Computed values

a-InGaZnO4 (low density, 4.75 g/cc), O atom (bonded to 2 In and 1 Ga; 3.63 Å from the defect) at an O vacancy (charge +2; the missing O was bonded to 3 In; nearest metals In at 2.4 Å, In at 2.6 Å, In at 2.9 Å, Zn at 3.1 Å and In at 4.0 Å)
functional: DFT (r2SCAN)
remark: not checked against measurements; a learned potential made the glass; without the cell's charged background, about 0.2 eV higher per unit of positive charge; with the core hole its sign may differ
initial-state chemical shift of the O 1s binding energy from its mean in the defect-free film: -0.06 eV
O 1s binding energy shift in the initial-state approximation, relative to the same atom without the defect: -0.05 eV

an intermediate of the gas-phase ligand exchange WCl5 + AlH3 → WHCl4 + AlH2Cl, doublet, with both the old and the new bonds, off the path
functional: ωB97X-D3(BJ) (ωB97X-V for some structures)
entropy relative to the separated reactants at 298 K and 1 bar: -145.4 J/(mol K)

amorphous oxide with a metal composition of In:Ga:Zn = 2:1:2, O atom (bonded to 1 Ga and 3 Zn at 1.84 to 2.12 Å), pristine, quenched model 3
functional: r²SCAN with semicore states
remark: such values missed their lab check; a learned potential made the glass
C_Q (e²qQ/h) of ¹⁷O: -2.71 MHz

the gas-phase ion-pair formation e⁻ + LaEtCl2 → LaCl2⁺ + C2H5⁻ + e⁻
functional: CCSD(T)//ωB97X-D3(BJ)
remark: not checked against measurements
thermochemical reaction threshold ΔE(0 K): 8.90 eV

tetragonal (P42/nmc) ZrO2:Y,F with Y at a cation-site fraction of 3.12% and F at an anion-site fraction of 1.56%, zero stress, one Zr31YO63F special quasirandom structure (SQS)
functional: DFT (LDA)
remark: not checked against measurements
shortest axis of the pseudocubic unit cell: 5.040 Å
intermediate edge length of the pseudocubic cell: 5.041 Å
longest edge of the pseudocubic cell: 5.118 Å

Pt2Al3 in P-3m1, trigonal
functional: r²SCAN + SOC
remark: not checked against measurements
Sharvin conductance per unit area through the (0001) plane: 0.298 ×10¹⁵ S/m²
Sharvin conductance per unit area through the (10-10) plane: 0.471 ×10¹⁵ S/m²
Sharvin conductance per unit area through the (11-20) plane: 0.477 ×10¹⁵ S/m²
Sharvin conductance per unit area through the (10-11) plane: 0.422 ×10¹⁵ S/m²
orientation-averaged ballistic conductance per unit area: 0.422 ×10¹⁵ S/m²

glassy Ga2O3, Ga atom (bonded to 4 O; 3.55 Å from the defect) at interstitial H (charge -1; as a hydroxyl; nearest metals Ga at 2.5 Å, Ga at 2.5 Å, Ga at 2.6 Å, Ga at 2.7 Å and Ga at 2.7 Å)
functional: HSE06 on r²SCAN geometries
remark: such values missed their lab check; a learned potential made the glass; metals trap two of the electrons, and in HSE06 such forms are almost never as stable as charge +1; includes a lasting rearrangement of the glass
⁷¹Ga quadrupolar coupling constant C_Q: 11.9 MHz

a-In-Ga-O (cation ratio In:Ga = 1:1), O atom (bonded to 2 In and 1 Ga; to 2 In and 2 Ga without the defect; 2.55 Å from the defect) at an O vacancy (charge 0; the missing O was bonded to 2 In and 1 Ga; nearest metals Ga at 1.5 Å, In at 1.7 Å, In at 2.7 Å, Ga at 3.1 Å and Ga at 3.2 Å)
functional: LAK on r²SCAN geometries
remark: such values missed their lab check; a learned potential made the glass
C_Q (e²qQ/h) of ¹⁷O: 3.90 MHz